Calculated properties

With HSE, we obtain for Os substituting for Hf in monoclinic HfO2 (charge +2, spin 1, about C1 symmetry, nucleus: O with 1 Os at 1.88 Å and 2 Hf at 2.22 to 2.26 Å, 1.88 Å from the atom with the most spin) a principal component of A(¹⁷O) with the smallest absolute value of -4.01 MHz, a ¹⁷O HFC principal value A_ii (second largest in magnitude) of 5.04 MHz, a ¹⁷O HFC principal value A_ii (greatest in magnitude) of -25.6 MHz and a core spin-polarisation contribution to A_iso(¹⁷O) of 9.29 MHz.

Calculations on a defect pair of N substituting for O and Si substituting for Al in α-Al2O3 (R-3c) (charge -1, spin 1/2, about C1 symmetry, nucleus: O with 3 Al at 1.77 to 1.89 Å, 2.49 Å from the atom with the most spin) with HSE (remark: this charge is never the stable one) yield a principal component of A(¹⁷O) with the smallest absolute value of -88.2 MHz, a ¹⁷O HFC principal value A_ii (second largest in magnitude) of -88.3 MHz, a ¹⁷O HFC principal value A_ii (greatest in magnitude) of -126 MHz and a core spin-polarisation contribution to A_iso(¹⁷O) of 8.79 MHz.

Calculations on a defect pair of Ca substituting for Ga and a Ga monovacancy in β-Ga2O3 (charge -1, spin 1/2, on the Ga site with 4 O at a mean 1.84 Å and the Ga site with 6 O at a mean 2.00 Å, about C1 symmetry, nucleus: O with 1 O at 1.30 Å and 1 Ga at 1.97 Å, 1.3 Å from the atom with the most spin) with HSE yield a principal component of A(¹⁷O) with the smallest absolute value of 35.1 MHz, a ¹⁷O HFC principal value A_ii (second largest in magnitude) of 40.6 MHz, a ¹⁷O HFC principal value A_ii (greatest in magnitude) of -210 MHz and a core spin-polarisation contribution to A_iso(¹⁷O) of 68.3 MHz.

Calculations on Ta on Zr's site next to interstitial H in monoclinic ZrO2 (P21/c) (charge -1, spin 1/2, about C1 symmetry, nucleus: O with 3 Zr at 2.14 to 2.23 Å and 1 Ta at 2.23 Å, 2.23 Å from the atom with the most spin) with HSE yield a principal component of A(¹⁷O) with the smallest absolute value of 2.52 MHz, a ¹⁷O HFC principal value A_ii (second largest in magnitude) of 4.67 MHz, a ¹⁷O HFC principal value A_ii (greatest in magnitude) of -6.38 MHz and a core spin-polarisation contribution to A_iso(¹⁷O) of 1.03 MHz.

With HSE, we obtain for Cr on Hf's site in HfZrO4 (Pc) (polar orthorhombic phase, Hf and Zr in alternate (001) planes, charge -1, spin 3/2, about C1 symmetry, nucleus: O with 1 Cr at 2.10 Å, 2 Zr at 2.13 to 2.30 Å and 1 Hf at 2.24 Å, 2.1 Å from the atom with the most spin) a principal component of A(¹⁷O) with the smallest absolute value of 1.43 MHz, a ¹⁷O HFC principal value A_ii (second largest in magnitude) of 1.70 MHz, a ¹⁷O HFC principal value A_ii (greatest in magnitude) of 4.39 MHz and a core spin-polarisation contribution to A_iso(¹⁷O) of -0.44 MHz.

Calculations on Hf on Y's site next to a vacancy of Y in cubic Y2O3 (Ia-3) (charge -1, spin 1/2, on the Y site with 6 O at a mean 2.28 Å and the Y site with 6 O at a mean 2.28 Å, about C1 symmetry, nucleus: O with 3 Y at 2.28 to 2.40 Å, with the most spin) with HSE (remark: this charge is never the stable one) yield a principal component of A(¹⁷O) with the smallest absolute value of 85.2 MHz, a ¹⁷O HFC principal value A_ii (second largest in magnitude) of 86.3 MHz, a ¹⁷O HFC principal value A_ii (greatest in magnitude) of -293 MHz and a core spin-polarisation contribution to A_iso(¹⁷O) of 107 MHz.

With HSE, we obtain for Pb substituting for Si in α-quartz SiO2 (P3221) (charge -1, spin 1/2, about C1 symmetry, nucleus: O with 2 Si at 1.59 to 1.60 Å, 4.52 Å from the atom with the most spin) a principal component of A(¹⁷O) with the smallest absolute value of -6.98 MHz, a ¹⁷O HFC principal value A_ii (second largest in magnitude) of -7.13 MHz, a ¹⁷O HFC principal value A_ii (greatest in magnitude) of -11.7 MHz and a core spin-polarisation contribution to A_iso(¹⁷O) of 1.01 MHz.